Calculated properties

Mg2Cd3SeSTe3 [C2221]; r2SCAN+D4; electron band mass: 0.17 m_0
Sn₃PtS₇Te [R3m], uniaxial [0001] strain of +2%; r2SCAN (remark: doubtful); electron band mass: 0.54 m_0
H₂Ca₂O₃ [P3̄m1], uniaxial [112̄0] strain of -1.6%; HLE17 (remark: doubtful); electron band mass: 0.98 m_0
CTe₂ [P4₂/mnm]; TASK; electron band mass: 0.85 m_0
C₆H₄F₈N₂O₆ [P1̄], +1.6% isotropic strain within the (100) plane; HISS (remark: doubtful); electron band mass: 8.22 m_0
HfTi3Si2C6 [P3m1], +2.4% uniaxial strain along [11-20]; r2SCAN (remark: doubtful); electron band mass: 0.82 m_0
HgZn3S4 [P3m1], -2% biaxial strain in the (0001) plane; GLLB-SC; electron band mass: 0.17 m_0
NaAlSSe [R3m]; TASK; electron band mass: 0.42 m_0